[r²SCAN, for the best-conducting or the mean polarisation] Mn2Fe3Pb (space group I41/amd) (remark: above a zero of ε1 at 3.36 eV that is too damped to count): energy of the lowest plasmon for the best-conducting or the mean polarisation = 14.79 eV
[r²SCAN, for the best-conducting or the mean polarisation] Sc6FeSb2 (space group P-62m) (remark: above a zero of ε1 at 0.47 eV that is too damped to count): energy of the lowest plasmon for the best-conducting or the mean polarisation = 14.86 eV